Simulation summary

DFT-r2SCAN gives NbV2Al3 (C2/m) an electronic DOS in a window of about ±0.2 eV centered on the Fermi energy of 0.580 states/eV per atom.

PBEsol+SOC gives ordered Sn₀.₂Ge₀.₈ (R3m, #160) (uniaxial [0001] strain of +1.6%) an electronic DOS in a window of about ±0.2 eV centered on the Fermi energy of 0.064 states/eV per atom.

HISS predicts that Ca₂Os₂Ge₂C (C2/m, #12) has an electronic DOS in a window of about ±0.2 eV centered on the Fermi energy of 0.244 states/eV per atom.

DFT-HSE06 gives Mg₂PtPd (P4/mmm, #123) an electronic DOS in a window of about ±0.2 eV centered on the Fermi energy of 0.184 states/eV per atom, an average Fermi velocity of 13.10 10⁵ m/s, a G_VRH of 57.32 GPa, an aggregate Young's modulus Y (VRH) of 147.6 GPa, a second-order elastic constant C11 of 203.0 GPa and a second-order elastic constant C12 of 57.18 GPa.

DFT-PBEsol predicts that TiAgZnSn (P4mm, #99) has an electronic DOS in a window of about ±0.2 eV centered on the Fermi energy of 0.555 states/eV per atom, an average Fermi velocity of 3.324 10⁵ m/s, a second-order elastic constant C11 of 151.7 GPa, a second-order elastic constant C12 of 71.35 GPa, a second-order elastic constant C13 of 80.87 GPa and a second-order elastic constant C33 of 129.1 GPa.

WC predicts that TiAu4 (I4/m) (-1.5% uniaxial strain along [100]) has an electronic DOS in a window of about ±0.2 eV centered on the Fermi energy of 0.711 states/eV per atom.

r2SCAN-L gives NbRu (Cmmm, #65) an electronic DOS in a window of about ±0.2 eV centered on the Fermi energy of 1.063 states/eV per atom and an average Fermi velocity of 3.966 10⁵ m/s.

WC gives BaSrZnAg (F-43m) an electronic DOS in a window of about ±0.2 eV centered on the Fermi energy of 0.731 states/eV per atom and an average Fermi velocity of 4.835 10⁵ m/s.

DFT (LDA) gives SrZn₂Ge₂ (P3̄m1, #164) an electronic DOS in a window of about ±0.2 eV centered on the Fermi energy of 0.524 states/eV per atom.

DFT-HSE06 predicts that CaNiGa₂ (Cmcm, #63) has an electronic DOS in a window of about ±0.2 eV centered on the Fermi energy of 0.365 states/eV per atom.

HSE12s+SOC predicts that fluorite-type PtSn₂ has an electronic DOS in a window of about ±0.2 eV centered on the Fermi energy of 0.285 states/eV per atom and an average Fermi velocity of 9.555 10⁵ m/s.

vdW-DF-cx predicts that BaCd₂AuZn (I4mm, #107) (lattice fixed to that of BaMg₂AuZn) has an electronic DOS in a window of about ±0.2 eV centered on the Fermi energy of 0.593 states/eV per atom.

DFT-PBEsol gives Zr₃Rh (Pm3̄n, #223) an electronic DOS in a window of about ±0.2 eV centered on the Fermi energy of 1.248 states/eV per atom, a second-order elastic constant C11 of 180.3 GPa, a second-order elastic constant C12 of 110.2 GPa and a second-order elastic constant C44 of -13.81 GPa.

DFT (LDA) gives ZrNi₂In (P6₃/mmc, #194) an electronic DOS in a window of about ±0.2 eV centered on the Fermi energy of 0.658 states/eV per atom.

r2SCAN-L predicts that half-Heusler MgPtSb ((110)-plane biaxial strain: -1%) has an electronic DOS in a window of about ±0.2 eV centered on the Fermi energy of 0.413 states/eV per atom, an average Fermi velocity of 7.893 10⁵ m/s, an E(ε) − E(0) of 2.027 meV atom⁻¹ and a mean in-plane stress σ∥ (positive = tensile) of -1.539 GPa.

DFT (LDA) predicts that MgMnCo₂ (P4/mmm, #123) ((001)-plane biaxial strain: -0.75%) has an electronic DOS in a window of about ±0.2 eV centered on the Fermi energy of 0.944 states/eV per atom, an average Fermi velocity of 1.832 10⁵ m/s, a near-EF spin polarization of 47.23 % and a largest local magnetic moment (spin contribution) of 1.905 μ_B.

r2SCAN+D3(BJ) gives W₂O₃ (ditungsten trioxide) (P6₃/mmc, #194) an electronic DOS in a window of about ±0.2 eV centered on the Fermi energy of 0.528 states/eV per atom.

DFT-PBEsol predicts that NbIr₂ (I4/mmm, #139) has an electronic DOS in a window of about ±0.2 eV centered on the Fermi energy of 1.352 states/eV per atom and an average Fermi velocity of 2.990 10⁵ m/s.

DFT (LDA) gives Au₅Sn (C2, #5) an electronic DOS in a window of about ±0.2 eV centered on the Fermi energy of 0.292 states/eV per atom.

DFT-r2SCAN predicts that Nb₂MoZn (P4/mmm, #123) (uniaxial [110] strain of -0.75%) has an electronic DOS in a window of about ±0.2 eV centered on the Fermi energy of 0.450 states/eV per atom, an E(ε) − E(0) of 0.611 meV atom⁻¹ and a uniaxial normal stress (compression negative) of -1.645 GPa.

DFT-HSE06 gives ordered CoGa₀.₅Al₀.₅ (P4/mmm, #123) an electronic DOS in a window of about ±0.2 eV centered on the Fermi energy of 0.245 states/eV per atom and an average Fermi velocity of 3.413 10⁵ m/s.

r2SCAN+rVV10 predicts that VCrB₂ (Amm2, #38) has an electronic DOS in a window of about ±0.2 eV centered on the Fermi energy of 0.517 states/eV per atom and an average Fermi velocity of 3.686 10⁵ m/s.

DFT-PBEsol gives AuPdCuSn (I4̄m2, #119) an electronic DOS in a window of about ±0.2 eV centered on the Fermi energy of 0.424 states/eV per atom, an average Fermi velocity of 7.961 10⁵ m/s, a G_VRH of 25.25 GPa, an aggregate Young's modulus Y (VRH) of 71.70 GPa, a second-order elastic constant C11 of 170.4 GPa and a second-order elastic constant C12 of 131.4 GPa.

HISS gives Ca₃MgO (Pm3̄m, #221) (lattice fixed to that of Ba₃MgO) an electronic DOS in a window of about ±0.2 eV centered on the Fermi energy of 0.389 states/eV per atom.

r2SCAN-L gives SnPtS₃Te (P3m1, #156) an electronic DOS in a window of about ±0.2 eV centered on the Fermi energy of 0.255 states/eV per atom.

TASK gives Pd₄S (tetrapalladium sulfide) (P4̄2₁c, #114) (uniaxial [110] strain of -1%) an electronic DOS in a window of about ±0.2 eV centered on the Fermi energy of 0.477 states/eV per atom.

HSE12s predicts that AuPbAs (P3m1) has an electronic DOS in a window of about ±0.2 eV centered on the Fermi energy of 0.162 states/eV per atom.

HSE12s+SOC predicts that ScPd₅Sb (P4/mmm, #123) (lattice fixed to that of ScPd₅As) has an electronic DOS in a window of about ±0.2 eV centered on the Fermi energy of 0.135 states/eV per atom.

DFT-PBEsol gives Zr₂TiNi (P4/mmm, #123) an electronic DOS in a window of about ±0.2 eV centered on the Fermi energy of 0.991 states/eV per atom, an average Fermi velocity of 2.841 10⁵ m/s, a G_VRH of 43.32 GPa, an aggregate Young's modulus Y (VRH) of 116.5 GPa, a second-order elastic constant C11 of 199.0 GPa and a second-order elastic constant C12 of 76.78 GPa.

vdW-DF-cx predicts that Au₃Li (P4/mmm, #123) has an electronic DOS in a window of about ±0.2 eV centered on the Fermi energy of 0.260 states/eV per atom.

DFT-r2SCAN predicts that Zr₃O₄ (I4/mmm, #139) has an electronic DOS in a window of about ±0.2 eV centered on the Fermi energy of 0.207 states/eV per atom.

optB86b-vdW gives Y₂Cu₆B (Fm3̄m, #225) an electronic DOS in a window of about ±0.2 eV centered on the Fermi energy of 0.671 states/eV per atom.